First-principles data

GdSH (P63/mmc)
functional: HSE06 hybrid DFT
electron effective mass m*: 0.26 mₑ

IrRuSi₂ (#31)
functional: DFT (PBEsol)
lowest optical phonon frequency at Γ (imaginary shown as negative): 103.2 1/cm
electron-phonon coupling constant λ: 0.324
300 K electron mean free path: 6.575 nm

InSc₃Ag₂ (#123)
functional: LDA+SOC
density of states within about 0.2 eV of the Fermi energy: 0.933 states/eV per atom

NdRhIn2 (Cmcm)
functional: r2SCAN+SOC
magnetic moment: 0.82 Bohr magnetons per atom

LiSrBi (P4/nmm)
functional: DFT (PBEsol)
lowest optical phonon frequency at Γ (imaginary shown as negative): 54.59 1/cm

RbNaIn₂Si₂ (#99)
functional: optB86b-vdW
calculated Eg: 0.00 eV

Pd₉AlIn₂ (#71), +1.6% biaxial strain in the (001) plane
functional: PET-MAD-S 1.6 (machine-learned potential)
lowest optical phonon frequency at Γ (imaginary shown as negative): 61.90 1/cm

Pd₂Cd₅Cu (#65), on the lattice of Pd2Cd5Au
functional: DFT (PBEsol)
remark: without LO-TO splitting
maximum zone-center phonon frequency (no LO-TO splitting): 176 1/cm

Cu2CdSiS4 (Pmn21), +0.75% uniaxial strain along [010]
functional: HSE06 hybrid DFT
calculated Eg: 2.35 eV
lab value: unstrained Cu2CdSiS4 (wurtz-stannite, Pmn21): band gap 2.45 eV (300 K, indirect)

CaAgInSi₂ (#119)
functional: HISS
calculated Eg: 0.00 eV

AgHSe (#39), +3% biaxial strain in the (100) plane, other dimensions held
functional: SCAN+rVV10
E(ε) − E(0): 3.236 meV per atom
average of the two in-plane principal stresses (tension taken as positive): 0.924 GPa

PtCu3 (I4/mmm)
functional: vdW-DF2
density of states within about 0.2 eV of the Fermi energy: 0.317 states/eV per atom
E − E(Pm3̄m): 3.10 meV per atom